With r²SCAN+rVV10, we obtain for ferroelectric orthorhombic (Pca2_1) HfO₂(001) sandwiched between RuAl(110) electrodes under short-circuit conditions (8 cation planes thick, CsCl-type RuAl strained to fit the film, abrupt single-domain model, polarization counted from cubic fluorite, polarized from bottom to top, with one O moved from the film's outermost layer into the electrode at the bottom interface, one per 79 Å², neutral cell) (remark: not checked against measurements) a defect-induced Bader electron gain of the bottom electrode's own atoms of -0.44, a defect-to-top-electrode electron transfer (Bader, electrode atoms only) of 0.11, a Bader atomic charge of the relocated O of -1.41 e and a distance of the displaced O past the first metallic plane of the electrode of 0.96 Å. Calculations on ferroelectric orthorhombic (Pca2_1) ZrO₂(001) sandwiched between RuAl(110) electrodes under short-circuit conditions (8 cation planes thick, CsCl-type RuAl strained to fit the film, abrupt single-domain model, polarization counted from cubic fluorite, polarized from bottom to top, with one O moved from the film's outermost layer into the electrode at the top interface, one per 80 Å², neutral cell) with r²SCAN+rVV10 (remark: not checked against measurements) yield a defect-induced Bader electron gain of the bottom electrode's own atoms of 0.00, a defect-to-top-electrode electron transfer (Bader, electrode atoms only) of -0.74, a Bader atomic charge of the relocated O of -1.41 e and a distance of the displaced O past the first metallic plane of the electrode of 1.38 Å.